According to LDA, Zn₄STe₃ (P3m1) has an E_f of -0.49 eV per atom.

According to optB88-vdW, ZnCd₂MgSe₄ (Pm) has an E_f of -0.79 eV per atom.

According to PBEsol, ZnPbRb₂F₆ (Fm3̄m) has an E_f of -2.50 eV per atom.

According to TM, InScS₂ (R3̄m) has an E_f of -1.38 eV per atom.

According to r2SCAN+D3(BJ)-ATM, CuYSe₂ (C2/m) (remark: doubtful: it includes the strain energy of another functional's geometry) has an E_f of -1.44 eV per atom.

According to HSE06, Bi₂LuLa₅O₆ (Cm) has an E_f of -2.86 eV per atom.

At the PBEsol level, SnLi₂GeSe₄ (Cm) shows an E_f of -0.68 eV per atom.

At the LAK level, SrNiP (P-6m2) shows an E_f of -0.86 eV per atom.

At the r2SCAN+D3(BJ) level, Al₃InSe₄ (P6₃mc) shows an E_f of -0.76 eV per atom.

At the PBEsol+D3(BJ) level, HgZn4STe4 (R3m) shows an E_f of -0.22 eV per atom.

At the vdW-DF3-opt1 level, Ga₄Se₅S (Cm) shows an E_f of -0.52 eV per atom.

According to BEEF-vdW, MnCr₂Zr (F4̄3m) has an E_f of 0.16 eV per atom.

At the PET-OMat-S (machine-learned potential) level, Mg3Sc3Pt2 (P-62m) shows an E_f of -0.69 eV per atom.

At the WC level, Hf₂Ca₃O₇ (I4/mmm) shows an E_f of -3.39 eV per atom.

According to PBEsol, CuHg2AlSe3S (Cm) has an E_f of -0.42 eV per atom.

According to PET-OMat-S (machine-learned potential), HfTiSi₂ (Pmc2₁) has an E_f of -0.77 eV per atom.

According to vdW-DF3-opt2, Nb₂Ti₆CN (Fm3̄m) has an E_f of -0.57 eV per atom.

According to HSE06, BaPO₃ (Fm3̄m) has an E_f of -1.89 eV per atom.

According to optPBE-vdW, V₂TiTaN₄ (Pmm2) has an E_f of -1.32 eV per atom.

At the SCAN level, Hg₂CdMgSe₄ (Cm) (remark: doubtful: it includes the strain energy of another functional's geometry) shows an E_f of -0.62 eV per atom.

According to LDA, InTl₂Na₃O₆ (C2/m) (remark: doubtful: it includes the strain energy of another functional's geometry) has an E_f of -1.57 eV per atom.

At the r2SCAN+SOC level, Pt₄Sc₂Mg₂B (I4/mmm) shows an E_f of -0.81 eV per atom.

At the SCAN+rVV10 level, HHgCl3 (P-1) shows an E_f of -0.69 eV per atom.

At the r2SCAN-L level, CuIr₂Mo (I4/mmm) shows an E_f of -0.15 eV per atom.

At the MS-PBEl level, ZnAuZr₂ (Cmmm) shows an E_f of -0.45 eV per atom.

At the PET-OMAD-S (machine-learned potential) level, CaIr2SiPb (I4mm) shows an E_f of -0.47 eV per atom.

At the SevenNet-l3i5 (machine-learned potential) level, NiFe₇ (R3̄m) shows an E_f of -0.03 eV per atom.

According to r2SCAN+D3(BJ), As₃P (P3̄m1) has an E_f of 0.04 eV per atom.

According to PBEsol, GaK₂F₅ (P4/mmm) has an E_f of -2.80 eV per atom.

At the PBEsol level, YLiTe₂ (R3̄m) shows an E_f of -1.31 eV per atom.

At the r2SCAN level, ZnCaBr₂ (R3̄m) shows an E_f of -1.49 eV per atom.

According to LDA, Pb₂Hg₃Se₅ (R3m) (remark: doubtful: it includes the strain energy of another functional's geometry) has an E_f of -0.18 eV per atom.